A surface Si atom (bonded to 3 Si, and to C of the adsorbate; 0.4 Å below the adsorbate-free surface's top heavy atom; one of 2 alike) beside intact adsorbed C2H2 on bare Si(100), with buckled dimers (p(2×2)) (coverage 0.85 per nm²) was studied in r2SCAN ΔSCF on r2SCAN+rVV10 geometries, where its Si 2p3/2 core ionization energy (relative to the vacuum level of the surface with no adsorbate, calibrated using one experimental peak) equals 104.12 eV, its ΔE_B(Si 2p3/2) relative to the substrate line equals -0.12 eV, its initial-state contribution to the Si 2p3/2 core-level shift relative to the substrate peak equals -0.28 eV and its final-state contribution to the Si 2p3/2 core-level shift relative to the substrate peak equals 0.16 eV.
Within HSE06 ΔSCF on r2SCAN+rVV10 geometries, a surface Si atom (bonded to 3 O, and to Cl of the adsorbate; 3.3 Å below the adsorbate-free surface's top heavy atom) beside reacted MoOCl4 (split into Cl3MoO (on O) and Cl (on Si)) on SiO2 (amorphous, 4.1 surface F per nm²) (coverage 0.69 per nm²) (remark: its lab check passed, but had no case like this; one small patch, and a learned potential made the glass; the surface is metastable, as it has a lower form; other products may be lower) is found to have a Si 2p3/2 core ionization energy (relative to the vacuum level of the surface with no adsorbate, calibrated using one experimental peak) of 109.47 eV and a ΔE_B(Si 2p3/2) relative to the substrate line of -0.10 eV.